Calculated properties

* GeS2 [P42/nmc, No. 137], selenium on the sulfur site, sublattice concentration 1/16: LDA+SOC (remark: doubtful: it includes the strain energy of another functional's geometry) substitution energy E_sub 0.36 eV
* orthorhombic NiGe [Pnma], (001) surface, 8.6 Å film: LDA E_vac − E_F 4.47 eV
* FrYO2 [P63/mmc]: PBEsol bulk modulus K 87 GPa
* Sc4PS4 [I4/m]: MACE-MPA-0 (machine-learned potential) cell volume per atom 19.7 A^3/atom
* CCrNTi [P4mm, No. 99]: r²SCAN (remark: doubtful) bulk modulus K 255 GPa
* rhombohedral perovskite CuLaO3, cobalt on the copper site, sublattice concentration 1/8: PBEsol (remark: doubtful) substitution energy E_sub -1.43 eV
* Hf3S2SeTe3, neutral antisite selenium on the tellurium sublattice in a sheet, vs. pure elements, 36 atoms/cell: LDA (remark: doubtful: it includes the strain energy of another functional's geometry) E_f -0.71 eV
* Sr2Ca4La [P3m1], (11-20) surface, 7.8 Å film: PBEsol average DOS within approximately ±0.2 eV of the Fermi level 1.590 states/eV per atom
* BaCaBiBr [R-3m], neutral Bi vacancy, 32-atom cell: optB86b-vdW (remark: doubtful: the moment doesn't fit the electron count, so bands are partly filled on this k-mesh) total spin magnetic moment of the cell 0.885 μB, largest on-site spin moment 0.041 μB
* AuB2Zr2 (1 1 0) [Cmmm, No. 65], film 6.1 angstroms in thickness: r2SCAN+SOC (remark: doubtful: it includes the strain energy of another functional's geometry) surface energy per unit area 2.66 J m-2
* GeTa [P213, No. 198]: r²SCAN average DOS within approximately ±0.2 eV of the Fermi level 0.321 states/eV per atom
* ScTe3 [Cmcm, No. 63], 2D form, 1-layer slab: r2SCAN+D3(BJ) (remark: doubtful) cleavage energy 0.40 J m-2
* CrMn3V4 [P4/mmm, No. 123], tungsten on the chromium site, sublattice concentration 1/4: BEEF-vdW (remark: doubtful: it includes the strain energy of another functional's geometry) substitution energy E_sub 0.54 eV
* AlHf2Nb [Cmcm, No. 63], neutral interstitial hafnium, 32-atom host supercell: HSE06 average DOS within approximately ±0.4 eV of the Fermi level 0.673 states/eV per atom
* delafossite CuAlO2 [R-3m]: MN12-L calculated widest band gap in the vicinity of the Fermi level 2.265 eV, calculated HOMO-LUMO gap 2.265 eV
* CoNi5Rh4 (1 1 0) [C2/m, No. 12], film 10.5 angstroms in thickness: HSEsol (remark: doubtful: it includes the strain energy of another functional's geometry) surface energy per unit area 2.45 J m-2